1. fluorinated (111)-oriented slab of bixbyite In₂O₃ with 3.4 × 10¹⁴ fluorine atoms per cm², reaction In* + F* + CH4(g) → In(CH3)* + HF(g) at a top In atom (originally bonded to 3 O and 3 F), 1.78 nm² surface cell: RPBE//r²SCAN+rVV10 (remark: not checked against measurements; a state may be metastable) reaction energy ΔE for taking up the ligand 2.03 eV
2. bare m-HfO₂(1̄11) surface, reaction Hf(tfac)3* + Htfac(g) → Hf(tfac)4* + H* (on O) (tfac = trifluoroacetylacetonate) at a top Hf atom (originally bonded to 6 O), 1.31 nm² surface cell: RPBE//r²SCAN+rVV10 (remark: not checked against measurements; a state may be metastable; crowded by its periodic images) reaction energy ΔE for taking up the ligand -0.16 eV
3. amorphous HfOF₂ (a-HfOF₂), reaction Hf(hfac)3* + F* + Hhfac(g) → Hf(hfac)4* + HF(g) at a top Hf atom (originally bonded to 6 F), 1.39 nm² surface cell: HSE06-D3(BJ)//r²SCAN+rVV10 (remark: not checked against measurements; a state may be metastable; crowded by its periodic images; one site of one small amorphous model) reaction energy ΔE for taking up the ligand 0.70 eV
4. amorphous SiO2 with 1.4 free OH per nm², reaction Si* + Htfac(g) → Si(tfac)* + H* (on O) (tfac = trifluoroacetylacetonate) at a top Si atom (originally bonded to 4 O), 1.45 nm² cell: ωB97M-V//r²SCAN+rVV10 (remark: not checked against measurements; one patch of a glass that a learned potential made; the site is in a strained three-membered ring; the surface is metastable, as it has a lower form) reaction energy ΔE for taking up the ligand -1.53 eV
5. non-crystalline Al₂O₃ with 7.2 F atoms per square nanometre, reaction Al* + F* + HI(g) → AlI* + HF(g) at a top Al atom (originally bonded to 2 O and 2 F), 1.11 nm² surface cell: ωB97M-V//r²SCAN+rVV10 (remark: not checked against measurements; one patch of a glass that a learned potential made; the surface is metastable, as it has a lower form) reaction energy ΔE for taking up the ligand 0.32 eV
6. fluorine-passivated wurtzite ZnO(101̄0) with 11.9 fluorine atoms per nm², reaction ZnH* + F* + SiH4(g) → ZnH2* + SiH3F(g) at a top Zn atom (originally bonded to 4 F and 1 O), 1.34 nm² surface cell: r²SCAN+rVV10 (remark: not checked against measurements; a state may be metastable; the surface is metastable, as it has a lower form) reaction energy ΔE for taking up the ligand -0.46 eV
7. HfF4(100), reaction Hf(C2H5)* + F* + C2H6(g) → Hf(C2H5)2* + HF(g) at a top Hf atom (originally bonded to 6 F), 1.52 nm² cell: r²SCAN+rVV10 (remark: not checked against measurements) reaction energy ΔE for taking up the ligand 2.91 eV
8. (1̄11)-oriented β-ZrF₄ surface, reaction Zr(hfac)* + F* + Hhfac(g) → Zr(hfac)2* + HF(g) at a top Zr atom (originally bonded to 6 F), 1.80 nm² surface cell: HSE06-D3(BJ)//r²SCAN+rVV10 (remark: not checked against measurements) reaction energy ΔE for taking up the ligand 0.13 eV
9. HfF4(100) with one added HfF4 unit, reaction Hf* + F* + Hhfac(g) → Hf(hfac)* + HF(g) at the added Hf atom (originally bonded to 6 F), 1.52 nm² cell: r²SCAN+rVV10 (remark: not checked against measurements) reaction energy ΔE for taking up the ligand -0.67 eV
10. CoCl₂(101̄4) surface with one added formula unit of CoCl₂, reaction Co* + pyridine(g) → Co(py)* (py = pyridine) at the added Co atom (originally bonded to 4 Cl), 1.49 nm² surface cell: HSE06-D3(BJ)//r²SCAN+rVV10 (remark: not checked against measurements) reaction energy ΔE for taking up the ligand -2.09 eV
11. AgCl(100) facet, reaction Ag* + Cl* + CH4(g) → Ag(CH3)* + HCl(g) at a top Ag atom (originally bonded to 4 Cl), 1.81 nm² surface cell: rev-vdW-DF2//r²SCAN+rVV10 (remark: not checked against measurements; includes a rearrangement of the surface; the whole slab distorted, so it may not be the real surface) reaction energy ΔE for taking up the ligand 1.65 eV
12. fluorinated β-Ga2O3(010), with 11.6 F per nm², reaction Ga* + F* + Hacnac(g) → Ga(acnac)* + HF(g) (acnac = 4-iminopent-2-en-2-olate) at a top Ga atom (originally bonded to 3 F and 2 O), 1.37 nm² cell: RPBE//r²SCAN+rVV10 (remark: not checked against measurements; the surface is metastable, as it has a lower form) reaction energy ΔE for taking up the ligand -0.30 eV
13. YF₃(010) facet, reaction Y* + NH3(g) → Y(NH3)* at a top Y atom (originally bonded to 8 F), 1.66 nm² surface cell: RPBE//r²SCAN+rVV10 (remark: not checked against measurements) reaction energy ΔE for taking up the ligand -0.56 eV
14. bare bixbyite Sc2O3(111), reaction Sc* + HCOOH(g) → Sc(HCOO)* + H* (on O) at a top Sc atom (originally bonded to 5 O), 1.67 nm² cell: rev-vdW-DF2//r²SCAN+rVV10 (remark: not checked against measurements; a state may be metastable) reaction energy ΔE for taking up the ligand -2.09 eV
15. NiCl2(10-14), reaction Ni(CNCH3)* + CNCH3(g) → Ni(CNCH3)2* at a top Ni atom (originally bonded to 5 Cl), 1.44 nm² cell: rev-vdW-DF2//r²SCAN+rVV10 (remark: not checked against measurements) reaction energy ΔE for taking up the ligand -0.72 eV
16. α-AlF3(01-12) with one added AlF3 unit, reaction Al(acac)* + F* + Hacac(g) → Al(acac)2* + HF(g) at the added Al atom (originally bonded to 5 F), 1.92 nm² cell: rev-vdW-DF2//r²SCAN+rVV10 (remark: not checked against measurements; a state may be metastable) reaction energy ΔE for taking up the ligand -0.59 eV
17. Rh(111) slab with an adatom, reaction Rh(HCOO)* + HCOOH(g) → Rh(HCOO)2* + 0.5 H2(g) at the added Rh atom (originally bonded to 3 Rh), 1.55 nm² surface cell: rev-vdW-DF2//r²SCAN+rVV10 (remark: not checked against measurements; its electronic state is in doubt; r2SCAN+rVV10's magnetism here may be an artefact) reaction energy ΔE for taking up the ligand -0.83 eV
18. (100) ScF₃ at the fivefold site, reaction Sc(acac)* + F* + Hacac(g) → Sc(acac)2* + HF(g) at a top Sc atom (originally bonded to 5 F), 1.62 nm² surface cell: RPBE//r²SCAN+rVV10 (remark: not checked against measurements; a state may be metastable; crowded by its periodic images) reaction energy ΔE for taking up the ligand 1.74 eV
19. NiF₂(110) facet, reaction Ni(CH3)* + F* + CH4(g) → Ni(CH3)2* + HF(g) at a top Ni atom (originally bonded to 5 F), 1.20 nm² surface cell: ωB97M-V//r²SCAN+rVV10 (remark: not checked against measurements; includes a rearrangement of the surface) reaction energy ΔE for taking up the ligand 3.22 eV
20. chlorine-terminated m-HfO₂(1̄11) with a Cl surface density of 9.2 nm⁻², reaction Hf* + Cl* + Hacac(g) → Hf(acac)* + HCl(g) at a top Hf atom (originally bonded to 4 O and 3 Cl), 1.31 nm² surface cell: ωB97M-V//r²SCAN+rVV10 (remark: not checked against measurements; includes the strain of a crowded layer; may include a rearrangement of the surface) reaction energy ΔE for taking up the ligand -1.07 eV
21. LaF₃(0001) facet, reaction La* + F* + Al(CH3)3(g) → La(CH3)* + AlF(CH3)2(g) at a top La atom (originally bonded to 9 F), 1.33 nm² surface cell: r²SCAN+rVV10 (remark: not checked against measurements) reaction energy ΔE for taking up the ligand 0.87 eV
22. (011̄2) GaF₃ at the fivefold site, reaction Ga* + F* + CH3OH(g) → Ga(OCH3)* + HF(g) at a top Ga atom (originally bonded to 5 F), 2.01 nm² surface cell: HSE06-D3(BJ)//r²SCAN+rVV10 (remark: not checked against measurements) reaction energy ΔE for taking up the ligand -0.24 eV
23. Mo(110) slab with an adatom, reaction Mo(hfac)2* + Hhfac(g) → Mo(hfac)3* + 0.5 H2(g) at the added Mo atom (originally bonded to 4 Mo), 1.75 nm² surface cell: r²SCAN+rVV10 (remark: not checked against measurements; a state may be metastable; crowded by its periodic images) reaction energy ΔE for taking up the ligand -3.08 eV
24. bare (110) surface of rutile TiO₂, reaction Ti(CF3COO)3* + CF3COOH(g) → Ti(CF3COO)4* + H* (on O) at a top Ti atom (originally bonded to 5 O), 1.15 nm² surface cell: r²SCAN+rVV10 (remark: not checked against measurements; a state may be metastable; crowded by its periodic images; sensitive to the slab's thickness) reaction energy ΔE for taking up the ligand -1.20 eV
25. CaF2(111), reaction Ca* + F* + Hacac(g) → Ca(acac)* + HF(g) at a top Ca atom (originally bonded to 7 F), 1.52 nm² cell: ωB97M-V//r²SCAN+rVV10 (remark: not checked against measurements) reaction energy ΔE for taking up the ligand 0.43 eV
26. amorphous AlOF (a-AlOF), reaction AlH2* + F* + H2(g) → AlH3* + HF(g) at a top Al atom (originally bonded to 4 F and 2 O), for a reconstructed variant of the surface, lateral cell area 1.39 nm²: HSE06-D3(BJ)//r²SCAN+rVV10 (remark: not checked against measurements; a state may be metastable; one site of one small amorphous model) reaction energy ΔE for taking up the ligand 3.18 eV